With r2SCANh, of the electrons alone, at long wavelengths, we obtain for CsNbS5 [#14] a birefringence of 0.595 and an index of refraction (n) of 2.216.